Simulation summary

At the r²SCAN level, an O atom (bonded to 2 In, 1 Ga and 1 Zn; 3.78 Å from the defect) at an O vacancy holding one H (charge +1; as H on metal; the missing O was bonded to 2 Ga; nearest metals Ga at 1.8 Å, Ga at 2.4 Å, Zn at 2.7 Å, Ga at 2.9 Å and Zn at 3.0 Å) in amorphous In-Ga-Zn oxide (In:Ga:Zn = 1:4:1) (remark: not checked against measurements; a learned potential made the glass; without the cell's charged background, about 0.2 eV higher per unit of positive charge; with the core hole its sign may differ) shows an O 1s BE shift (initial state only) vs. mean O BE of the defect-free film of 0.60 eV and a defect-induced initial-state shift in the O 1s binding energy of the same atom of 0.08 eV.
According to r²SCAN ΔSCF on r²SCAN+rVV10 geometries, a surface O atom (bonded to Si, and to Cu of the adsorbate; 0.2 Å below the adsorbate-free surface's top heavy atom) beside the adsorbed product of the step O-H* + Cu(acac)2 → O-Cu(acac)* + Hacac on (101) surface of α-cristobalite SiO2 with a single-silanol density of 4.9 nm⁻² (areal coverage of 0.61 per square nanometer) (remark: its lab check passed, but had no case like this; the product may have lower forms) has an O 1s core-level binding energy (CLBE, from the surface's pre-adsorption vacuum level, aligned to one measured peak) of 536.08 eV, a ΔBE(O 1s) vs. the substrate peak of -1.90 eV, an O 1s initial-state shift vs. the substrate line of -1.08 eV and a final-state (screening) contribution to the O 1s binding energy shift from the substrate line of -0.82 eV.
At the optB88-vdW//rev-vdW-DF2 level, the conversion of adsorbed CH3CH2I to adsorbed C2H5 plus adsorbed iodine on Ru(0001) covered beforehand by 1.3 DMBD per nm² (1.59 nm² cell, dmbd: 2,3-dimethylbutadiene) (remark: the same calculation in rev-vdW-DF2 missed its lab check on clean surfaces' barriers; the clean surface's cell may differ in width; further bonds break past the saddle) shows a ΔΔE_TS (covered − clean, each vs. gas phase) of 0.15 eV.
According to HSE06 ΔSCF on r²SCAN+rVV10 geometries, a C atom (in C4H10Al; bonded to 3 H and C; one of 2 alike) of reacted AlEt3 (split into C4H10Al (on Hf and O) and C2H5 (on Hf)) on clean monoclinic HfO2(001) surface (areal coverage of 0.95 per square nanometer) (remark: its lab check passed, but had no case like this; the surface is metastable, as it has a lower form; other products may be lower) has a C 1s core-level binding energy (CLBE, from the surface's pre-adsorption vacuum level, aligned to one measured peak) of 289.74 eV.
At the HISS level, near-interface H interstitial in Al2O3/Si(001) (3.7 Å into the Si from interface 1, the upper (001) face of Si against Al2O3, bonded to 2 Si at charge +1, bonded to 1 Si at charge -1, Fermi level at the VBM of Si, against H2 molecules) (remark: one site in one model; its depth differs with its charge; not checked against measurements) shows a formation energy for a defect charge of +1 of 0.53 eV.
According to r²SCAN, an ordered alloy with B on 1 of 4 Al sites in AlN [P63mc] (wurtzite structure, neutral Al3BN4 cell of symmetry Cm, B fills whole (0001) planes) (remark: B has broken a bond, so the cell is no longer wurtzite; good to about 1 Å³) has a volume difference from the pure host crystal per boron atom of -6.4 Å3.
According to RPBE, Ru transport along the Σ9 (114)[1-10] symmetric tilt GB in bcc Mo (remark: the same calculation in r2SCAN missed its lab check) has a ΔE_seg (reference: most stable solute site in bulk Mo, negative = segregation favored) of -1.06 eV.
At the RPBE//r²SCAN+rVV10 level, the removal of one surface atom as GaF3(g) on GaN(0001) with 75% of the surface Ga atoms terminated by NH2 and 25% by NH3, after adsorption of 7.6 HF/nm² (1.05 nm² supercell) (remark: not checked against measurements; an upper bound; the polar slab has an unscreened field) shows an E_removal (easiest site found, any ligands from the surface) of 5.55 eV.
According to rev-vdW-DF2, the reaction 2 Ni(acac)2(g) + 7/2 [Al(N(CH3)2)3]2(g) + 13/2 H2(g) → Ni2Al3(s) + 4 Al(N(CH3)2)2(acac)(g) + 13 HN(CH3)2(g) (acac: acetylacetonate) (remark: this method missed its lab check, putting depositions too far uphill) has an electronic energy change of the reaction, ΔE of -1.80 eV, a free energy change of the reaction at 200 °C, 1 bar of each gas of -6.61 eV, a free energy change of the reaction at 300 °C, 1 bar of each gas of -7.78 eV and a free energy change of the reaction at 400 °C, 1 bar of each gas of -8.91 eV.
According to r²SCAN, an O atom (bonded to 3 Ga; 2.98 Å from the defect) at an O vacancy (charge +2; the missing O was bonded to 3 Ga; nearest metals Ga at 2.0 Å, Ga at 2.5 Å, Ga at 3.1 Å, Ga at 3.5 Å and Ga at 3.5 Å) in amorphous gallium zinc oxide with an atomic Ga:Zn ratio of 2:1 (remark: not checked against measurements; a learned potential made the glass; without the cell's charged background, about 0.2 eV higher per unit of positive charge; with the core hole its sign may differ) has an O 1s BE shift (initial state only) vs. mean O BE of the defect-free film of 0.58 eV and a defect-induced initial-state shift in the O 1s binding energy of the same atom of -0.11 eV.
According to B3LYP-D4/C-PCM, the intermediate in the aqueous oxidation of the Si-C bond of Si(OH)F2-CH3 (a cluster model of a low-k organosilicate) by HO2⁻ (3 further explicit waters, etchant at 1 mol/L, multistep oxidation; at this point: adduct) has a Si–C_LG distance (LG: leaving group) of 1.878 Å.
According to r²SCAN, mode I cleavage on (001) in Rh2Si [Pnma] (Co2Si structure, setting with c > a > b) (remark: this method missed its lab check; r2SCAN probably overstates the clean faces' magnetism; leaves out plastic flow and lattice trapping) has a Griffith fracture toughness K_Ic (min. over crack front orientations) of 0.97 MPa m^0.5 and a mode I critical stress intensity factor from the Griffith criterion, maximized over crack-front directions of 1.11 MPa m^0.5.
According to HSE, interstitial Sb in zinc-blende InP [F-43m] (in the lowest form on its migration path) (remark: a rival form or path lies close; the same calculation in r2SCAN missed its lab check) has a relaxation volume for q = +1, EF at the VBM of 37.2 Å3 and a relaxation volume in charge state +1 with the Fermi level at the conduction band minimum of 51.4 Å3.
At the DD-RSH-CAM level, Ir at the B position (Ir_B) in Al7BN8 [Cm] (ordered phase of the alloy) shows an E_ZPL (hole capture, initial charge -1) of 3.32 eV, a lattice relaxation energy for hole capture by the -1 charge state of 0.96 eV, a mean phonon energy ħω for hole capture at q = -1 of 69 meV, a lower bound on the electron–phonon coupling strength (Huang–Rhys S) for hole capture at defect charge -1 of 14.1, a classical activation barrier to radiationless hole capture at a centre of charge -1 of 1.44 eV and a PL peak position for radiative hole capture by the -1 charge state of 2.36 eV.
At the HSE level, Ge on Al's site next to Mg on Al's site in α-Al2O3 [R-3c] (charge +1, spin 1/2, about C1 symmetry, nucleus: Al with 6 O at 1.79 to 2.22 Å, 2.22 Å from the atom with the most spin) (remark: HSE06, which gave the structure, may spread the hole too far; the isotropic part lacks core polarization) shows a ²⁷Al principal hyperfine constant Aii (smallest in magnitude) of -15.7 MHz, a principal ²⁷Al hyperfine coupling of second-largest magnitude of -19.1 MHz and an aluminum-27 A-tensor principal value with the largest magnitude of -19.3 MHz.
According to HSE, Sr on Zr's site next to a vacancy of O in monoclinic ZrO2 [P21/c] (in its lowest form at each charge) (remark: the supercell may bias an open shell's anisotropy; not checked against measurements) has a change in formation energy per unit tensile biaxial strain in the (001) plane for charge state -1 with the Fermi level at the valence band maximum of -190 meV/% and a rate of change of formation energy with axial tensile strain, stress applied along [100] only, charge -1, electron chemical potential at the valence band maximum of -68 meV/%.
According to HSE06 on r²SCAN geometries, an O atom (bonded to 4 In; 3.54 Å from the defect) at interstitial H (charge +1; as a hydroxyl; nearest metals Ga at 2.4 Å, In at 2.6 Å, In at 2.6 Å, In at 2.7 Å and In at 2.9 Å) in amorphous indium gallium oxide with an atomic In:Ga ratio of 1:1 (remark: such values missed their lab check; a learned potential made the glass) has an oxygen-17 quadrupolar coupling C_Q of 1.60 MHz.
According to GGA-PBEsol, the band of the Si-H stretch of SiH bonded to three Si (one mode per cell) beside the reacting site before the step SiH2Cl2(g) → SiHCl2* + H* (at two bonded surface atoms (bare Ge and bare Ge)) on Si(110) with adsorbed H covering the rest of the surface (1.3 nm² surface cell) (remark: not checked against measurements) has an IIR per cell (E ⊥ surface) of 9.3 km/mol.
According to GGA-PBEsol, a F–B defect pair (F_i–B_Ge) in germanium (at the measured lattice, charge 0, Cs symmetry, local vibrational mode: the highest of 4, mainly a stretch of F-B) has a harmonic vibrational frequency (64-site supercell, single k-point) of 743 1/cm.
At the optB88-vdW//rev-vdW-DF2 level, HCO* → CO* + H* on Ir(100) (remark: the same calculation in rev-vdW-DF2 missed its lab check; the saddle is mainly another motion than the bond's breaking) shows a barrier height from the adsorbed reactant to the transition state of 0.65 eV.
At the r²SCAN level, Cd at the B position (Cd_B) in tantalum diboride [P6/mmm] shows a Cd Bader charge of -0.65 e, a Cd site moment, m(Cd) of 0 μB, an Ω_rel of 17.9 Å3, a nearest Cd–B separation of 2.06 Å and a nearest Cd–Ta separation of 2.63 Å.
According to transition-state theory on RPBE with r²SCAN+rVV10's prefactor, a single Cr adatom at a square-microfacet (A-type) step on the Au(111) surface (remark: the same calculation in r2SCAN+rVV10 missed its lab check on barriers) has a hop frequency per pathway along the bottom of the step at 25 °C of 160000 s⁻¹, a hop frequency per pathway along the bottom of the step at 100 °C of 5.1e+06 s⁻¹, a hop frequency per pathway along the bottom of the step at 250 °C of 2.6e+08 s⁻¹ and a hop frequency per pathway along the bottom of the step at 400 °C of 2.3e+09 s⁻¹.
According to r²SCAN ΔSCF on HSE06 geometries, a Hf atom (bonded to 7 O at 2.00 to 2.44 Å; 3.0 Å from the defect's centre; 3.1 Å into the amorphous HfO2 from the interface) at an O vacancy (charge +2; 1.1 Å into the amorphous HfO2 from the interface) in a stack of a-HfO2 on a-InGa3Zn2O8 (remark: atoms' shifts narrowly missed their lab check; one small model of the interface; includes a wider rearrangement of the stack; the frozen core made Hf's shifts 21% too large in test molecules) has a ΔBE (Hf 4f, same atom, with defect minus without) of 0.51 eV.
At the r²SCAN level, an O atom (bonded to 1 Ga and 3 Zn; 2.84 Å from the defect) at an O vacancy (charge 0; the missing O was bonded to 1 Ga and 2 Zn; nearest metals Ga at 1.5 Å, Zn at 1.5 Å, Zn at 1.8 Å, Ga at 3.1 Å and Zn at 3.2 Å) in amorphous Ga-Zn oxide (Ga:Zn = 1:5) (remark: not checked against measurements; a learned potential made the glass; with the core hole its sign may differ) shows an O 1s BE shift (initial state only) vs. mean O BE of the defect-free film of 0.17 eV and a defect-induced initial-state shift in the O 1s binding energy of the same atom of -0.10 eV.
According to r²SCAN, an O atom (bonded to 3 Ga; 3.24 Å from the defect) at an O vacancy (charge 0; the missing O was bonded to 2 Ga and 1 Zn; nearest metals Ga at 1.6 Å, Ga at 1.6 Å, Zn at 2.3 Å, Ga at 2.9 Å and Ga at 3.2 Å) in amorphous gallium zinc oxide with an atomic Ga:Zn ratio of 5:1 (remark: such values missed their lab check; a learned potential made the glass) has an oxygen-17 quadrupolar coupling C_Q of 5.61 MHz and an EFG tensor asymmetry of 0.58.
At the r²SCAN level, Zn2SnO4 (P4122) with Ce on 6.25% of the Zn sites (1.5×10²¹ cm⁻³) (periodic array of neutral dopants, site beside 4 O, at the undoped r2SCAN lattice, site symmetry 2, no spin-orbit coupling) (remark: the same calculation in HSE06 missed its lab check) shows a ΔEBM (pristine host, rigid-band model, equal electron density) of 1.375 eV, an optical mass for the same number of electrons added to the frozen bands of the undoped host of 0.471 m0 and a rigid-band unscreened plasma energy of the pristine host at equal electron density of 2.13 eV.
At the TASK on r²SCAN geometries level, crystalline InGaZnO4 (R3m) containing 7.7×10²⁰ cm⁻³ of substitutional Sc on 6.25% of the Zn positions (periodically doped crystal, Ga and Zn segregated by layer, neutral dopants, cell held at the pristine r2SCAN size and shape, no spin-orbit interaction) (remark: not checked against measurements) shows a host-core-aligned shift of the valence band maximum (VBM) with doping of -0.074 eV, a remaining spectral weight at the top of the valence band of 86 %, a Sc share of the VB edge of 0.3 %, a doping-induced conduction band edge shift (aligned at the host cores) of -0.020 eV, a Bloch spectral weight of the CB edge of 99 % and a Sc character at the bottom of the conduction band of 0.3 %.
According to TASK on r²SCAN geometries, F-43m BP containing 6.7×10²⁰ cm⁻³ of Si_B defects (1.56% of B sites) (periodic dopants in the neutral charge state, lattice vectors of the r2SCAN-relaxed undoped host, spin-orbit effects omitted) (remark: not checked against measurements) has a theoretical host Eg without dopants of 1.479 eV.
At the r²SCAN on r²SCAN+rVV10 geometries level, HfS2 (P-3m1) with P on 1.04% of the S sites (3.1×10²⁰ cm⁻³) (layered bulk, neutral dopants in a periodic supercell, undoped r2SCAN+rVV10 lattice parameters, without SOC) (remark: not checked against measurements) shows a theoretical mean energy of the in-gap dopant band (minority spin, VBM = 0) of 0.50 eV, a theoretical minority-spin in-gap impurity band minimum (energy above the VBM) of 0.47 eV, a theoretical minority-spin in-gap impurity band maximum above the valence band edge of 0.53 eV, a minority-spin (↓) in-gap IB filling of 0.0 %, a P character of the minority-spin in-gap impurity band of 32 % and an in-gap IB weight on the NN atoms of P (minority spin, ↓) of 20 %.
According to optB88-vdW//rev-vdW-DF2, the reaction HI* → H* + I* on Rh(111) precovered with 1.9 (Cp) per nm² (1.57 nm² cell) (remark: the same calculation in rev-vdW-DF2 missed its lab check on clean surfaces' barriers; the saddle is mainly another motion than the bond's breaking) has a barrier height from the adsorbed reactant to the transition state of 0.04 eV and a reverse activation barrier from the separately adsorbed products of 2.03 eV.
According to r²SCAN+rVV10 with HSE06 band edges, Nb at the Al position (Nb_Al) in ordered AlSb0.75As0.25 [P-43m] (ordered alloy, at the chemical-potential limit that minimizes the defect formation energy, μ_Nb = -0.81 eV and μ_Al = -0.37 eV referenced to the elements) (remark: the defect may not keep this charge in a larger cell; not checked against measurements) has a ΔEf(q = -2) with the Fermi energy at the VBM of 6.22 eV.
According to optB88-vdW//rev-vdW-DF2, Al(CH3CH(CH2)CH3)2Br on an Al-terminated D0₂₃-ZrAl3(110) slab (remark: the same calculation in rev-vdW-DF2 missed its lab check; some starts fell apart, so it may be short-lived) has an adsorption energy (negative values indicate binding) of -1.75 eV and a formation energy relative to Al(s), HBr(g), CH4(g) and H2(g) of 2.02 eV.